Calculated properties

At the r2SCAN level, Al2Ag2Sr [P4/nmm, tetragonal] shows an Ag 4d orbital occupancy per atom of 9.8, a centroid of the occupied Ag 4d PDOS (EF = 0) of -5.45 eV, an Al 3p orbital occupancy per atom of 2.6 and a centroid of the occupied Al 3p PDOS (EF = 0) of -2.34 eV. According to r2SCAN, FeHC5O4 [C2/m, monoclinic] has a magnetization of 0.42 T and a Fermi-level spin polarization of -100 %. According to r²SCAN+rVV10, Na3Pm2BiSe6 [C2/m] has an effective electron mass at 14° to the ab-plane normal of 0.65 m_e, an effective mass of electrons along the crystallographic b axis of 0.79 m_e and a me* (14° from [100]) of 0.80 m_e. According to r2SCAN, Al2Pt4ScY [P-6m2, hexagonal] has a B0 of 148 GPa.